DFT results

formula  symmetry  theory  perceptual lightness L*  a* value  CIELAB b*  C*$_{ab}$
AgIn4F12  I4/mmm  DFT-r2SCAN  14  32  17  36
Co$_2$CuZr  P4/mmm, no. 123  DFT-r2SCAN  83  0.00  1  1